Simulation summary

compound & space group & system & theory & remark & electron affinity [eV] & measured \\
\hline
Hf2ZrS4Se2 & Cm & sheet, 2 layers & GGA-PBEsol & - & 5.2 & - \\
TiMnO4 & I-4m2 & (100) surface, 3.7 Å film & GGA-PBEsol & - & 5.6 & - \\
triclinic Ag3 Br2 Cl2 & P-1 & (100) surface plane, 7.8 Å film & vdW-DF2 & - & 6.6 & - \\
orthorhombic Cr1 Ga1 Se3 & Cmc2$_1$ & two-dimensional crystal, 1 layer & r2SCAN+rVV10 & - & 5.0 & - \\
YSI & Pmmn & sheet, 2 layers & LDA & - & 4.1 & - \\
monoclinic Ag1 Cr1 Sr1 Te3 & P2$_1$/m & (010) surface plane, 8.4 Å film & HSE & - & 4.4 & - \\
SrI2 & Pbca & (010) surface, 7.6 Å film & PBEsol+D3(BJ) & - & 2.6 & - \\
tetragonal Ag1 Al1 Hg2 S4 & I-42m & (100) surface plane, 5.8 Å film & r²SCAN & - & 4.2 & - \\
orthorhombic F3 O1 V1 & Cmc2$_1$ & two-dimensional crystal, 1 layer & r2SCAN+D3(BJ) & - & 6.9 & - \\
monoclinic Al1 Ga2 Li3 O6 & Cm & (010) surface plane, 13.8 Å film & HSE12 & - & 3.5 & - \\
orthorhombic Br3 K2 Tl1 & Immm & (001) surface plane, 20.9 Å film & r²SCAN & - & 1.2 & - \\
monoclinic Au2 O1 Rb4 & C2/m & (010) surface plane, 8.7 Å film & HISS+SOC & - & 1.4 & - \\
tetragonal B1 Mg3 N3 & P4/mmm & (110) surface plane, 4.4 Å film & BLYP & - & 2.9 & - \\
triclinic Cs1 S2 Se1 Ti1 & P-1 & (110) surface plane, 10.3 Å film & GGA-PBEsol & - & 3.7 & - \\
CdGa4Sb4S & R3m & (11-20) surface, 8.6 Å film & HSE & - & 3.7 & - \\
monoclinic S2 Sn1 Sr1 & P2$_1$/m & (100) surface plane, 12.6 Å film & HSE & - & 3.3 & - \\
tetragonal In2 S1 Sn1 & I-42d & (110) surface plane, 8.8 Å film & r²SCAN & - & 3.8 & - \\
monoclinic Hg1 Se1 Te4 Zn4 & Cm & (010) surface plane, 8.6 Å film & HISS & - & 3.4 & - \\
CdS & R3m & (11-20) surface, 8.2 Å film & LDA & - & 4.5 & CdS (P63mc): electron affinity 4.5 eV (approximate value) \\
monoclinic Cu2 Ge1 Hg1 S1 Se3 & Cm & (010) surface plane, 16.1 Å film & HSE & - & 4.8 & - \\
Li2RaGeSe4 & I-42m & (100) surface, 7.0 Å film & GGA-PBEsol & - & 3.8 & - \\
scheelite LuNbO4 & I41/a & (001) surface, 10.7 Å film & HSE & - & 3.1 & - \\
monoclinic Ge1 Hg1 Se1 & P2$_1$/m & (010) surface plane, 7.9 Å film & HISS+SOC & - & 4.0 & - \\
rhombohedral Li1 N3 & R-3m & (11-20) surface plane, 6.5 Å film & r²SCAN & - & 2.0 & - \\
monoclinic Hf1 Se3 Sn1 & P2$_1$/m & two-dimensional crystal, 2 layers & optB88-vdW & - & 4.9 & - \\
orthorhombic Ba1 Si1 Sr1 & Pnma & (100) surface plane, 4.2 Å film & HSE & - & 1.9 & - \\
monoclinic Pt1 S1 Se1 & Cm & two-dimensional crystal, 2 layers & rVV10 & doubtful & 4.7 & - \\
Cs2MnSnTe4 & Fddd & (001) surface, 6.3 Å film & GGA-PBEsol & - & 3.2 & - \\
P1 S2 Se1 Zn1 & - & neutral antisite Se on the S sublattice in a sheet, 30-atom cell & GGA-PBEsol & - & 3.8 & - \\
tetragonal Cd1 Hg2 S4 Zn1 & I-42m & (100) surface plane, 14.3 Å film & mBEEF & - & 5.7 & - \\
tetragonal Cl4 H1 Na5 & I4/mmm & (100) surface plane, 5.9 Å film & HISS & - & 1.5 & - \\
orthorhombic As2 In3 Sb1 & Cmc2$_1$ & (010) surface plane, 11.4 Å film & LDA & - & 4.5 & - \\